First-principles data

(101) surface of α-cristobalite SiO₂ with 4.9 Q³ silanols/nm², gain peak (mostly the antisymmetric deformation of CH3 bonded to C) in the infrared difference spectrum (after less before, reacting groups only, field normal to the surface, 20 cm-1 line width) of the step O-H* + Hf(OEt)4 → O-Hf(OEt)3* + EtOH, 1.6 nm² surface cell by r²SCAN+rVV10 (remark: such values missed their lab check in r2SCAN+rVV10; the product may have lower forms) → ω_harm 1474 1/cm